formula; space group; method; exchange splitting of the conduction band edge from G0W0 on top of r2SCAN including spin-orbit coupling [eV]; r2SCAN+G0W0 band gap with SOC [eV]; position of the lowest empty d state relative to the CBM from r²SCAN-based G₀W₀ with spin-orbit coupling [eV]
copper metasilicate; Pmma; spin-polarised G₀W₀@r2SCAN (with r2SCAN+U's spin-orbit coupling added); 0.00; 4.79; 0.00
FeZrSbO₆; P4₂nm; spin-polarised G₀W₀@r2SCAN (with r2SCAN+U's spin-orbit coupling added); 0.00; 3.66; 0.00